According to DFT (PBE), TiVO4 (Cmmm, no. 65) (under uniaxial strain of -1% in the [001] direction) has a density of states within about 0.2 eV of the Fermi level of 0.455 states/eV per atom, a spin polarisation near the Fermi level of 99.13 %, a largest spin moment on one atom of 0.766 μB, an energy relative to the unstrained cell of 1.230 meV/atom and a uniaxial stress, positive in tension of -3.894 GPa.
According to DFT (PBEsol), RbSrBi (Imm2, no. 44) has a volume of 42 Å³ per atom.
At the DFT (PBE) level, TiAl3 (P4/mmm, no. 123) (remark: without LO-TO splitting) shows a highest zone-center phonon frequency of 277 cm⁻¹.
According to PET-MAD-S 1.6 (machine-learned potential), YAl3N4 (Pm, no. 6) has a volume of 12 Å³ per atom.
According to rSCAN, RhCo3 (Pm-3m, no. 221) has a net magnetic moment of 1.7 μB per atom.
At the DFT (PBEsol) level, CoRu (R-3m, no. 166) (remark: not the ground state) shows a density of 11.21 g/cm³, a mean distance to the nearest neighbour of 2.540 Å, a lattice constant a of 2.578 Å, a lattice constant c of 12.35 Å and a mean distance from the Ru site to its 12 nearest neighbours of 2.559 Å.
At the GW (G0W0 from PBE) level, HgZn3S4 (P3m1) shows a calculated band gap of 1.4 eV.
According to PBE+D3(BJ), HfSnO4 (P-3m1, no. 164) ((0001) in-plane biaxial strain of -1%) has an energy relative to the unstrained cell of 3.751 meV/atom and a mean in-plane stress, positive in tension of -4.170 GPa.